Calculated properties

formula	symmetry	theory	result
BCrNO	Pmc2_1	DFT (r2SCAN)	electron effective mass along a 1.6 m₀; me*[001] 8.2 m₀; electron effective mass along b 10 m₀
Pt3Cu7	C2/m	DFT (r2SCAN)	nearest-neighbour bond length d(Pt–Cu) 2.55 Å; Cu–Cu nearest-neighbor distance 2.57 Å
Pt2CdSi	Pmmn	DFT (r2SCAN)	Fermi-level DOS including spin-orbit effects 0.29 per eV per atom
Ni4P4Ti3	Immm	DFT (r2SCAN)	nearest-neighbour bond length d(Ni–P) 2.18 Å; nearest-neighbour bond length d(Ti–P) 2.56 Å